With r²SCAN, we obtain for Cu3Se4 [C2/m] a reflectivity at 450 nm of 34 %, a reflectivity at 550 nm of 51 %, a reflectivity at 633 nm of 59 % and a reflectivity at 650 nm of 60 %.
With r²SCAN, we obtain for CmPt2 [Fd-3m] a reflectivity at 450 nm of 58 %, a reflectivity at 550 nm of 53 %, a reflectivity at 633 nm of 57 % and a reflectivity at 650 nm of 57 %.
With r²SCAN, we obtain for NbPtZn [P63/mmc] a reflectivity at 450 nm of 63 %, a reflectivity at 550 nm of 63 %, a reflectivity at 633 nm of 65 % and a reflectivity at 650 nm of 65 %.
With r²SCAN, we obtain for CaRh4In6 [No. 121] a reflectivity at 450 nm of 44 %, a reflectivity at 550 nm of 56 %, a reflectivity at 633 nm of 57 % and a reflectivity at 650 nm of 58 %.
Calculations on Ca8IrPd2 [No. 12] with r²SCAN yield a reflectivity at 450 nm of 44 %, a reflectivity at 550 nm of 51 %, a reflectivity at 633 nm of 57 % and a reflectivity at 650 nm of 59 %.
Calculations on YIrSbO [P4/nmm] with r²SCAN yield a reflectivity at 450 nm of 41 %, a reflectivity at 550 nm of 42 %, a reflectivity at 633 nm of 40 % and a reflectivity at 650 nm of 39 %.
With r²SCAN, we obtain for LaPdAgAu [No. 160] a reflectivity at 450 nm of 47 %, a reflectivity at 550 nm of 49 %, a reflectivity at 633 nm of 52 % and a reflectivity at 650 nm of 54 %.
Calculations on Hf6Rh5Ir [No. 71] with r²SCAN yield a reflectivity at 450 nm of 32 %, a reflectivity at 550 nm of 33 %, a reflectivity at 633 nm of 58 % and a reflectivity at 650 nm of 61 %.
With r²SCAN, we obtain for Sc2Fe3Rh [No. 194] a reflectivity at 450 nm of 51 %, a reflectivity at 550 nm of 50 %, a reflectivity at 633 nm of 59 % and a reflectivity at 650 nm of 60 %.
Calculations on Mg2Pt2Zn3 [C2/m] with r²SCAN yield a reflectivity at 450 nm of 56 %, a reflectivity at 550 nm of 73 %, a reflectivity at 633 nm of 77 % and a reflectivity at 650 nm of 78 %.
With r²SCAN, we obtain for CrMnRh2 [P4/mmm] a reflectivity at 450 nm of 64 %, a reflectivity at 550 nm of 59 %, a reflectivity at 633 nm of 58 % and a reflectivity at 650 nm of 57 %.
With r²SCAN, we obtain for HfRhCuSn [No. 216] a reflectivity at 450 nm of 41 %, a reflectivity at 550 nm of 47 %, a reflectivity at 633 nm of 46 % and a reflectivity at 650 nm of 49 %.
Calculations on ZrNi4Al [No. 216] with r²SCAN yield a reflectivity at 450 nm of 56 %, a reflectivity at 550 nm of 51 %, a reflectivity at 633 nm of 55 % and a reflectivity at 650 nm of 57 %.
Calculations on Y4Pt3Cu [No. 6] with r²SCAN yield a reflectivity at 450 nm of 45 %, a reflectivity at 550 nm of 43 %, a reflectivity at 633 nm of 49 % and a reflectivity at 650 nm of 51 %.
Calculations on ZrI3 [No. 193] with r2SCAN+rVV10 yield a reflectivity at 450 nm of 24 %, a reflectivity at 550 nm of 18 %, a reflectivity at 633 nm of 15 % and a reflectivity at 650 nm of 14 %.
Calculations on ZrAuB [Cmcm] with r²SCAN yield a reflectivity at 450 nm of 46 %, a reflectivity at 550 nm of 45 %, a reflectivity at 633 nm of 51 % and a reflectivity at 650 nm of 52 %.
Calculations on Au2ZnGa2 [No. 194] with r²SCAN yield a reflectivity at 450 nm of 70 %, a reflectivity at 550 nm of 65 %, a reflectivity at 633 nm of 65 % and a reflectivity at 650 nm of 65 %.
Calculations on La3B4 [No. 71] with r²SCAN yield a reflectivity at 450 nm of 45 %, a reflectivity at 550 nm of 46 %, a reflectivity at 633 nm of 52 % and a reflectivity at 650 nm of 53 %.
Calculations on YAu2Zn3 [No. 191] with r²SCAN yield a reflectivity at 450 nm of 45 %, a reflectivity at 550 nm of 48 %, a reflectivity at 633 nm of 58 % and a reflectivity at 650 nm of 64 %.
With r²SCAN, we obtain for Ca2NiB10 [No. 55] a reflectivity at 450 nm of 40 %, a reflectivity at 550 nm of 47 %, a reflectivity at 633 nm of 46 % and a reflectivity at 650 nm of 46 %.
With r²SCAN, we obtain for Er2Al3Ge4 [Cmce] a reflectivity at 450 nm of 62 %, a reflectivity at 550 nm of 63 %, a reflectivity at 633 nm of 63 % and a reflectivity at 650 nm of 63 %.
With r²SCAN, we obtain for Y4PdGe3 [Pmm2] a reflectivity at 450 nm of 41 %, a reflectivity at 550 nm of 43 %, a reflectivity at 633 nm of 48 % and a reflectivity at 650 nm of 48 %.
With r²SCAN, we obtain for LaMgPd2Zn2 [No. 164] a reflectivity at 450 nm of 44 %, a reflectivity at 550 nm of 59 %, a reflectivity at 633 nm of 69 % and a reflectivity at 650 nm of 71 %.
Calculations on PtTe [No. 166] with r2SCAN+rVV10 yield a reflectivity at 450 nm of 57 %, a reflectivity at 550 nm of 57 %, a reflectivity at 633 nm of 55 % and a reflectivity at 650 nm of 54 %.
With r²SCAN, we obtain for MgRu4Si3 [No. 123] a reflectivity at 450 nm of 41 %, a reflectivity at 550 nm of 34 %, a reflectivity at 633 nm of 26 % and a reflectivity at 650 nm of 24 %.
Calculations on BaMgAg2In [No. 119] with r²SCAN yield a reflectivity at 450 nm of 54 %, a reflectivity at 550 nm of 63 %, a reflectivity at 633 nm of 75 % and a reflectivity at 650 nm of 76 %.
Calculations on ordered Sr0.5Ca0.5LaTe2 [No. 10] with r2SCAN+rVV10 yield a reflectivity at 450 nm of 21 %, a reflectivity at 550 nm of 13 %, a reflectivity at 633 nm of 12 % and a reflectivity at 650 nm of 13 %.
Calculations on CaNi2Sb2 [No. 139] with r²SCAN yield a reflectivity at 450 nm of 34 %, a reflectivity at 550 nm of 49 %, a reflectivity at 633 nm of 48 % and a reflectivity at 650 nm of 47 %.
Calculations on Th2Fe17 [No. 166] with r²SCAN yield a reflectivity at 450 nm of 53 %, a reflectivity at 550 nm of 56 %, a reflectivity at 633 nm of 57 % and a reflectivity at 650 nm of 57 %.
With r²SCAN, we obtain for Sr2Ga2Ge3 [No. 63] a reflectivity at 450 nm of 51 %, a reflectivity at 550 nm of 55 %, a reflectivity at 633 nm of 55 % and a reflectivity at 650 nm of 55 %.
With r²SCAN, we obtain for CaAl6 [No. 125] a reflectivity at 450 nm of 75 %, a reflectivity at 550 nm of 68 %, a reflectivity at 633 nm of 64 % and a reflectivity at 650 nm of 64 %.
With r²SCAN, we obtain for Zr2Zn2Ga [No. 12] a reflectivity at 450 nm of 43 %, a reflectivity at 550 nm of 48 %, a reflectivity at 633 nm of 50 % and a reflectivity at 650 nm of 50 %.